At the SCAN level, B2 PdAl (space group Pm-3m) shows an atomic volume of 13.9 Å3/atom. At the SG4 level, BaCaLaNbO6 (space group Cm) shows an ε∞ (isotropic average) of 4.838 and a mean long-wavelength refractive index of 2.200. According to SG4, SrCaNBr (space group P-3m1) (on the lattice of SrCaNI) has a static relative permittivity of 19.6. According to DFT-PBEsol, RhSb (space group P213) has a formation energy of -0.29 eV atom⁻¹. According to DFT-PBEsol, InMoO4F (space group C2/m) (-3% uniaxial strain along [001]) has a wavenumber of the lowest-lying optical phonon at the Brillouin zone centre (negative if imaginary) of 22.94 cm-1, an ε∞ (isotropic average) of 3.067 and a mean long-wavelength refractive index of 1.751. According to DFT (LDA), Zr4PdAu (space group I422) has a C33 of 236.7 GPa, a C44 of 40.36 GPa, a Poisson's ratio from the Hill-averaged bulk and shear moduli of 0.400, a polycrystalline longitudinal elastic wave velocity vl of 4.521 km/s, a shear sound speed (polycrystalline) of 1.848 km/s and a ΘD (elastic) of 231.2 K. According to MS-PBEl, NbW2MoB4 (space group Amm2) has a density of electronic states g(E) within roughly 0.2 eV on either side of the Fermi level of 0.347 states/eV per atom. At the DFT (LDA) level, K2SnBrI3 (space group Immm) shows a calculated bandgap of 0.86 eV. According to DFT-PBEsol, SrMg2Cu (space group R3m) has a product of resistivity and electron mean free path, averaged over directions of 12.49 10⁻¹⁶ Ω m², a basal-plane ρλ of 11.02 10⁻¹⁶ Ω m², an out-of-plane (c-axis) ρλ product of 17.06 10⁻¹⁶ Ω m², a Poisson's ratio from the Hill-averaged bulk and shear moduli of 0.310, a polycrystalline longitudinal elastic wave velocity vl of 3.854 km/s and a shear sound speed (polycrystalline) of 2.023 km/s. At the DFT-PBEsol level, Ti2AlC (space group R3m) shows a density of electronic states g(E) within roughly 0.2 eV on either side of the Fermi level of 0.352 states/eV per atom, a ⟨vF⟩ of 4.129 10⁵ m/s, a polarization-averaged intraband plasma energy of 3.541 eV, a basal-plane Drude plasma energy ħω_p of 4.205 eV, a c-axis Drude plasma frequency of 1.500 eV and a product of resistivity and electron mean free path, averaged over directions of 18.39 10⁻¹⁶ Ω m². At the DFT-PBEsol level, Y3TaN4 (space group Cmmm) shows a formation energy of -1.70 eV atom⁻¹. According to MEAM (force field), wurtzite AlN (space group P63mc) (-1% uniaxial strain along [0001]) has a strain energy per atom of 0.767 meV atom⁻¹ and a longitudinal stress in uniaxial tension (+) or compression (−) of -2.323 GPa.